Calculated properties

compound & system & theory & remark & ΔE_elec of reaction [eV] & Gibbs free energy change at 200 °C for gaseous reactants and products each at 1 bar [eV] & Gibbs free energy change at 300 °C for gaseous reactants and products each at 1 bar [eV] & Gibbs free energy change at 400 °C for gaseous reactants and products each at 1 bar [eV] \\
\hline
reaction Ir(CH2CHCHCH2)Cp(g) + 2/3 O2(g) → Ir(s) + CpH(g) + 5/6 CH2CHCHCH2(g) + 2/3 CO2(g) & - & RPBE//rev-vdW-DF2 & this method missed its lab check, putting depositions too far uphill & -3.30 & -4.05 & -4.20 & -4.35 \\
the reaction MoH2Cp2(g) + 2 SiHCl3(g) + 3 H2(g) → MoSi2(s) + CpH(g) + 3/2 C2H4(g) + C2H2(g) + 6 HCl(g) & - & r2SCAN+rVV10//rev-vdW-DF2 & this method missed its lab check, putting depositions too far uphill & 5.65 & 3.02 & 2.45 & 1.89 \\
reaction Cu(P(CH3)3)(acac)(g) + 3/2 [Al(N(CH3)2)3]2(g) → CuAl2(s) + Al(N(CH3)2)2(acac)(g) + P(CH3)3(g) + 7/2 HN(CH3)2(g) + 7/2 CH3NCH2(g) & acac: acetylacetonate & RPBE//rev-vdW-DF2 & this method missed its lab check, putting depositions too far uphill & 3.21 & -2.50 & -3.59 & -4.67 \\
reaction of gaseous ZrI₄ with 4 SiH₄(g) to give solid ZrSi₂, 2 SiI₂(g) and 8 H₂(g) & - & rev-vdW-DF2 & this method missed its lab check, putting depositions too far uphill & 2.46 & -0.59 & -1.16 & -1.75 \\